When the reaction O-H* + O-GaCl2* → (O)2GaCl* + HCl (later ligand exchange; following O-H* + GaCl3 → O-GaCl2* + HCl; the grafted Ga is bonded to one O and two OH of the surface) on (010)-oriented β-Ga2O3 with a hydroxylated surface, 5.8 terminal and 5.8 bridge-bonded OH per nm² (lateral cell area of 1.37 nm²) is calculated with HSE06-D3(BJ)//r²SCAN+rVV10 (remark: not checked against measurements), the overall reaction energy, products separated is 1.77 eV, the energy of reaction to the separated products, best of the sites examined is 1.61 eV, the reaction energy with products still adsorbed is 1.37 eV and the desorption energy of the volatile product is 0.40 eV.
We ran rev-vdW-DF2//r²SCAN+rVV10 on the etch step *NH2 + *NH → *N + NH3(g) (NH3 forming from NH2 and a neighbouring NH; once the site has reacted with 3 HF) on clean TiN(100) surface (A = 1.16 nm² per surface cell) (remark: not checked against measurements; a higher saddle may lie on the way; the initial surface may have a lower form; the reference surface relaxed to a lower form; the saddle covers only a later part of the step; the saddle covers only part of the step) and found that its energy barrier of the back reaction from the adsorbed products is 1.44 eV.